{"compound": "LaGaSbBi", "space_group": "C2221", "method": "PET-OMat-S (machine-learned potential)", "incompressibility [GPa]": 49}
{"compound": "Y4RuPt3", "space_group": "P4/mmm, No. 123", "method": "PET-OMat-S (machine-learned potential)", "incompressibility [GPa]": 109}
{"compound": "ordered W0.4Mo0.6Se2", "space_group": "Cm, No. 8", "method": "PET-OMAD-S+D3(BJ) (machine-learned potential)", "incompressibility [GPa]": 72}
{"compound": "Cr2MoVN4", "space_group": "P-6m2, No. 187", "method": "MACE-MPA-0 (machine-learned potential)", "incompressibility [GPa]": 308}
{"compound": "Sc2TiAs3", "space_group": "I4/mmm, No. 139", "method": "PBEsol", "incompressibility [GPa]": 103}
{"compound": "RuCoCu", "space_group": "P-3m1, No. 164", "method": "SevenNet-0 (machine-learned potential)", "incompressibility [GPa]": 196}
{"compound": "Ni2PtAgCu4", "space_group": "Pmm2", "method": "r2SCAN", "incompressibility [GPa]": 178}
{"compound": "Ag5Cu4", "space_group": "Fmm2", "method": "EAM (force field)", "incompressibility [GPa]": 134}